LDA+U gives MnAs2F12 (P-1, triclinic) a magnetic moment of 0.33 μ_B/atom.
DFT (PBEsol) predicts that FeCo5Pd2 (P3m1, trigonal) has a magnetic moment of 1.42 μ_B/atom.
DFT-LDA gives an ultrathin sheet of VSnS4 (P2/c, monoclinic) (1 ML) a magnetic moment of 0.16 μ_B/atom.
r2SCAN+rVV10 gives CoRhF6 (R-3, rhombohedral) a magnetic moment of 0.50 μ_B/atom.
HSE06+SOC predicts that AmCl3 (P63/m, hexagonal) has a magnetic moment of 1.33 μ_B/atom.
r2SCAN meta-GGA predicts that Mn3Fe3PtNi (P4mm, tetragonal) has a magnetic moment of 2.64 μ_B/atom.
PBE0 gives KRbU2O6 (Fm-3m) a magnetic moment of 0.20 μ_B/atom.
rev-vdW-DF2 gives an ultrathin sheet of Mg2CoBr6 (P-31m, trigonal) (1 ML) a magnetic moment of 0.33 μ_B/atom.
DFT (PBEsol) gives the (100) surface of Fe2Ir (C2/m) (8.3 Å film) a magnetic moment of 1.57 μ_B/atom.
rMS-RPBEl predicts that Ni2BiSbO8 (Imm2, orthorhombic) has a magnetic moment of 0.17 μ_B/atom.
r2SCAN meta-GGA gives CrZn4Ir4 (Cm, monoclinic) a magnetic moment of 0.21 μ_B/atom.
HISS predicts that the (100) surface of CaMnRuSi2 (I-4m2) (4.0 Å film) has a magnetic moment of 0.87 μ_B/atom.
DFT (PBEsol) predicts that the (100) surface of Mn4GaAl5 (C2/m) (11.8 Å film) has a magnetic moment of 0.83 μ_B/atom.
HSE06 hybrid DFT gives YNpSb2 (P4/mmm, tetragonal) (remark: doubtful: the cell isn't fully relaxed) a magnetic moment of 0.99 μ_B/atom.
r2SCAN+rVV10 gives CoNi3Cu2 (P3m1, trigonal) a magnetic moment of 0.64 μ_B/atom.
DFT (PBEsol) gives a slab model of the (11-20) surface of FePt2Au (about 8 Å thick, with copper in place of the outermost gold) a magnetic moment of 0.94 μ_B/atom.